Within DFT-r2SCAN, hexagonal W4O11Cl2 (P6mm, no. 183) is found to have an E_f of -2.11 eV atom⁻¹.
Pb6Mn6O19 (R-3m) was studied in r²SCAN+U, where its E_f equals -1.56 eV atom⁻¹.
Within DFT-r2SCAN, ThTaO4Cl (C2/m) is found to have an E_f of -3.30 eV atom⁻¹.
tetragonal TlF (I4_1/amd, no. 141) was studied in DFT-r2SCAN, where its E_f equals -1.86 eV atom⁻¹. As measured, TlF (rhomb, Pbcm) has a formation enthalpy of -325.5 kJ/mol (298 K).
Within r²SCAN+D3, triclinic S2O3F4 (P1, no. 1) is found to have an E_f of -1.53 eV atom⁻¹.
Within r²SCAN+rVV10, tetragonal RbLi2CuS2 (I4/mmm, no. 139) is found to have an E_f of -1.13 eV atom⁻¹.
tetragonal CaNi2As2 (I4/mmm, no. 139) was studied in r²SCAN+rVV10, where its E_f equals -0.74 eV atom⁻¹.
BaMg2(PO4)2 (R-3) was studied in DFT-r2SCAN, where its E_f equals -2.97 eV atom⁻¹.